At the r2SCAN meta-GGA level, N interstitial at the perfect 60° dislocation in silicon (#227) (Burgers vector 1/2⟨110⟩, line along ⟨110⟩, glide plane (111), core structure: glide set, with a 5/7 ring and its core atoms paired along the line, one defect per 15.4 Å of line) (remark: this method missed its lab check; the clean dislocation would itself be charged) shows a binding energy to the dislocation in charge state 0 (positive = attractive) of 1.94 eV.